DFT results

surface reaction Ru(CH2CHCH2)2(ads) + O(ads) → Ru(CH2CHCH2)(CH2CCH2)(ads) + OH(ads) on Ru(0001) by harmonic transition-state theory on r²SCAN+rVV10//rev-vdW-DF2 (remark: the same calculation in rev-vdW-DF2 missed its lab check on barriers; the barrier may be far too high, as the path may not begin at the reactant's lowest pose) -> log10 of the forward rate constant in s⁻¹ (200 °C, per site at unit coverages) -8.0, log10 of the forward rate constant in s⁻¹ (300 °C, per site at unit coverages) -4.2, log10 of the forward rate constant in s⁻¹ (400 °C, per site at unit coverages) -1.5, log10 of the backward rate constant in s⁻¹ (300 °C, per site at unit coverages) -1.6
CCHCHCHCO* fragmentation step giving CHCHCHC* + CO* on an Ni(111) slab by harmonic transition-state theory on rev-vdW-DF2 (remark: this method missed its lab check on barriers) -> log10 of the forward rate constant in s⁻¹ (200 °C) 8.7, log10 of the forward rate constant in s⁻¹ (300 °C) 9.5, log10 of the forward rate constant in s⁻¹ (400 °C) 10.1, log10 of the backward rate constant in s⁻¹ (300 °C, per site at unit coverages) 2.6
surface reaction Rh(CH2CHCH2)3(ads) + H(ads) → Rh(CH2CHCH2)2(ads) + CH3CHCH2(ads) on Rh(211) by harmonic transition-state theory on optB88-vdW//rev-vdW-DF2 (remark: the same calculation in rev-vdW-DF2 missed its lab check on barriers; the saddle is only one stage's, and another may be higher; DFT didn't follow the whole path) -> log10 of the forward rate constant in s⁻¹ (200 °C, per site at unit coverages) 0.2, log10 of the forward rate constant in s⁻¹ (300 °C, per site at unit coverages) 2.3, log10 of the forward rate constant in s⁻¹ (400 °C, per site at unit coverages) 3.8, log10 of the backward rate constant in s⁻¹ (300 °C, per site at unit coverages) -5.0
decomposition of adsorbed SiH3OC(CH3)(CHC(CH3)(O)) to adsorbed acetylacetonate and adsorbed SiH3 on the silicon-terminated (011) surface of PtSi (indexed with b < a < c), acac: acetylacetonate by harmonic transition-state theory on optB88-vdW//rev-vdW-DF2 (remark: the same calculation in rev-vdW-DF2 missed its lab check on barriers; a lower, chelated state may have been missed; the saddle is mainly another motion than the bond's breaking) -> log10 of the forward rate constant in s⁻¹ (200 °C) 1.0, log10 of the forward rate constant in s⁻¹ (300 °C) 3.1, log10 of the forward rate constant in s⁻¹ (400 °C) 4.6
elementary step Ti(CH3)Cl* → TiCl* + CH3* on TiN(100) with mixed N/Ti termination by harmonic transition-state theory on RPBE//rev-vdW-DF2 -> log10 of the forward rate constant in s⁻¹ (200 °C) -3.0, log10 of the forward rate constant in s⁻¹ (300 °C) -0.1, log10 of the forward rate constant in s⁻¹ (400 °C) 1.9, log10 of the backward rate constant in s⁻¹ (300 °C, per site at unit coverages) 9.8
the reaction Ir(acac)2* + H* → Ir(acac)* + Hacac* on Ir(111), Hacac: acetylacetone (enol), acac: acetylacetonate by harmonic transition-state theory on r²SCAN+rVV10//rev-vdW-DF2 (remark: the same calculation in rev-vdW-DF2 missed its lab check on barriers; the saddle is only one stage's, and another may be higher; the barrier may be too low, as DFT didn't follow the whole path; DFT didn't follow the whole path) -> log10 of the forward rate constant in s⁻¹ (200 °C, per site at unit coverages) 0.8, log10 of the forward rate constant in s⁻¹ (300 °C, per site at unit coverages) 2.9, log10 of the forward rate constant in s⁻¹ (400 °C, per site at unit coverages) 4.4, log10 of the backward rate constant in s⁻¹ (300 °C, per site at unit coverages) 3.1
dissociation of adsorbed CH2CHCHC into adsorbed CHCHCHC and H on Mo(110) by harmonic transition-state theory on optB88-vdW//rev-vdW-DF2 (remark: the same calculation in rev-vdW-DF2 missed its lab check on barriers) -> log10 of the forward rate constant in s⁻¹ (200 °C) 10.6, log10 of the forward rate constant in s⁻¹ (300 °C) 11.1, log10 of the forward rate constant in s⁻¹ (400 °C) 11.4, log10 of the backward rate constant in s⁻¹ (300 °C, per site at unit coverages) 4.6
elementary step SiCl4* → SiCl3* + Cl* on NiSi(111) (Ni/Si termination, Si precoverage 2.6 nm⁻²), slab cell with a surface area of 1.16 nm² by harmonic transition-state theory on r²SCAN+rVV10//rev-vdW-DF2 (remark: the same calculation in rev-vdW-DF2 missed its lab check on clean surfaces' barriers; may be too fast, as any rise to the separated fragments isn't counted) -> log10 of the forward rate constant in s⁻¹ (200 °C) 4.3, log10 of the forward rate constant in s⁻¹ (300 °C) 5.7, log10 of the forward rate constant in s⁻¹ (400 °C) 6.7, log10 of the reaction probability per collision from the gas (300 °C) -6.6
SiH2Br* → SiHBr* + H* on C49 TiSi2(021) (Si-terminated, a < c < b setting) by harmonic transition-state theory on RPBE//rev-vdW-DF2 (remark: the barrier may be too low, as DFT didn't follow the whole path) -> log10 of the forward rate constant in s⁻¹ (200 °C) 7.7, log10 of the forward rate constant in s⁻¹ (300 °C) 8.7, log10 of the forward rate constant in s⁻¹ (400 °C) 9.4, log10 of the backward rate constant in s⁻¹ (300 °C, per site at unit coverages) 6.5
reaction TaCp(CO)2* → TaCp(CO)* + CO* on Al-terminated Al3Ta(110) by harmonic transition-state theory on rev-vdW-DF2 (remark: this method missed its lab check on barriers) -> log10 of the forward rate constant in s⁻¹ (200 °C) 7.1, log10 of the forward rate constant in s⁻¹ (300 °C) 8.1, log10 of the forward rate constant in s⁻¹ (400 °C) 8.9, log10 of the backward rate constant in s⁻¹ (300 °C, per site at unit coverages) 9.0
surface reaction AlI3(ads) + CuCl(ads) → AlClI3(ads) + Cu(ads) on Al-terminated θ-CuAl2(001) by harmonic transition-state theory on RPBE//rev-vdW-DF2 (remark: further bonds break past the saddle) -> log10 of the forward rate constant in s⁻¹ (200 °C, per site at unit coverages) 8.0, log10 of the forward rate constant in s⁻¹ (300 °C, per site at unit coverages) 8.9, log10 of the forward rate constant in s⁻¹ (400 °C, per site at unit coverages) 9.6
Si(CH3)2(OH)* fragmentation step giving Si(CH3)(OH)* + CH3* on an W(110) slab by harmonic transition-state theory on RPBE//rev-vdW-DF2 -> log10 of the forward rate constant in s⁻¹ (200 °C) 6.6, log10 of the forward rate constant in s⁻¹ (300 °C) 7.7, log10 of the forward rate constant in s⁻¹ (400 °C) 8.5, log10 of the backward rate constant in s⁻¹ (300 °C, per site at unit coverages) 4.3
elementary step MoOCl* → MoO* + Cl* on β-Mo2N(001) (Mo/N termination) by harmonic transition-state theory on RPBE//rev-vdW-DF2 (remark: the saddle has no imaginary mode on a rigid slab) -> log10 of the forward rate constant in s⁻¹ (200 °C) 0.7, log10 of the forward rate constant in s⁻¹ (300 °C) 2.9, log10 of the forward rate constant in s⁻¹ (400 °C) 4.4, log10 of the backward rate constant in s⁻¹ (300 °C, per site at unit coverages) 11.0
the reaction SiCl* + H* → HCl* + Si* on Si-terminated hexagonal MoSi2(10-11) by harmonic transition-state theory on optB88-vdW//rev-vdW-DF2 (remark: the same calculation in rev-vdW-DF2 missed its lab check on barriers) -> log10 of the forward rate constant in s⁻¹ (200 °C, per site at unit coverages) -5.8, log10 of the forward rate constant in s⁻¹ (300 °C, per site at unit coverages) -2.4, log10 of the forward rate constant in s⁻¹ (400 °C, per site at unit coverages) -0.1, log10 of the backward rate constant in s⁻¹ (300 °C, per site at unit coverages) 7.6
elementary step Al(C2H5)3Cl* + Ti(CH3)Cl2* → Al(C2H5)2Cl* + Ti(C2H5)(CH3)Cl2* on the Al-terminated (110) surface of γ-TiAl by harmonic transition-state theory on rev-vdW-DF2 (remark: this method missed its lab check on barriers) -> log10 of the forward rate constant in s⁻¹ (200 °C, per site at unit coverages) 7.7, log10 of the forward rate constant in s⁻¹ (300 °C, per site at unit coverages) 8.4, log10 of the forward rate constant in s⁻¹ (400 °C, per site at unit coverages) 8.8, log10 of the backward rate constant in s⁻¹ (300 °C, per site at unit coverages) 3.2
the reaction SiI2N(C(CH3)(NCH3))(CH3)* → SiIN(C(CH3)(NCH3))(CH3)* + I* on Ru/Si-terminated CsCl-type RuSi(110) by harmonic transition-state theory on rev-vdW-DF2 (remark: this method missed its lab check on barriers; the saddle has no imaginary mode on a rigid slab) -> log10 of the forward rate constant in s⁻¹ (200 °C) 9.9, log10 of the forward rate constant in s⁻¹ (300 °C) 10.4, log10 of the forward rate constant in s⁻¹ (400 °C) 10.7, log10 of the backward rate constant in s⁻¹ (300 °C, per site at unit coverages) 6.8
reaction CHCC* → CCC* + H* on Si-terminated ZrSi2(021) (axes c < a < b) by harmonic transition-state theory on RPBE//rev-vdW-DF2 -> log10 of the forward rate constant in s⁻¹ (200 °C) -1.3, log10 of the forward rate constant in s⁻¹ (300 °C) 1.2, log10 of the forward rate constant in s⁻¹ (400 °C) 3.0, log10 of the backward rate constant in s⁻¹ (300 °C, per site at unit coverages) 4.6
dissociation of adsorbed CH3CHCH2 into adsorbed CH2CHCH2 and H on Cu(111) by harmonic transition-state theory on rev-vdW-DF2 (remark: this method missed its lab check on barriers) -> log10 of the forward rate constant in s⁻¹ (200 °C) 3.1, log10 of the forward rate constant in s⁻¹ (300 °C) 4.7, log10 of the forward rate constant in s⁻¹ (400 °C) 5.8, log10 of the backward rate constant in s⁻¹ (300 °C, per site at unit coverages) 7.2, log10 of the reaction probability per collision from the gas (300 °C) -8.1
the reaction SiFI2* → SiFI* + I* on Si-terminated IrSi(011) (axes b < a < c) by harmonic transition-state theory on rev-vdW-DF2 (remark: this method missed its lab check on barriers; the saddle has no imaginary mode on a rigid slab) -> log10 of the forward rate constant in s⁻¹ (200 °C) 11.2, log10 of the forward rate constant in s⁻¹ (300 °C) 11.4, log10 of the forward rate constant in s⁻¹ (400 °C) 11.6, log10 of the backward rate constant in s⁻¹ (300 °C, per site at unit coverages) 5.6
reaction CH* → C* + H* on N-terminated ε-TaN(10-11) by harmonic transition-state theory on RPBE//rev-vdW-DF2 -> log10 of the forward rate constant in s⁻¹ (200 °C) -6.7, log10 of the forward rate constant in s⁻¹ (300 °C) -3.2, log10 of the forward rate constant in s⁻¹ (400 °C) -0.8, log10 of the backward rate constant in s⁻¹ (300 °C, per site at unit coverages) 1.9
SiF2CH3* dissociation to CH3* + SiF2* on CoSi2(111)-Si by harmonic transition-state theory on rev-vdW-DF2 (remark: this method missed its lab check on barriers) -> log10 of the forward rate constant in s⁻¹ (200 °C) 4.2, log10 of the forward rate constant in s⁻¹ (300 °C) 5.5, log10 of the forward rate constant in s⁻¹ (400 °C) 6.5, log10 of the backward rate constant in s⁻¹ (300 °C, per site at unit coverages) 7.5